Calculated properties

At the vdW-DF2 level, Sc3Al2GaN6 in P3m1 shows a harmonic mean of the directional hole effective masses of 3.711 m_e.